Simulation summary

substitutional P–V_Ni pair diffusion along the Σ3 (112)[1-10] symmetric tilt grain boundary in CsCl-type NiAl was studied in RPBE (remark: not checked against measurements), where its segregation energy from the same defect in bulk NiAl (negative if bound) equals -1.05 eV.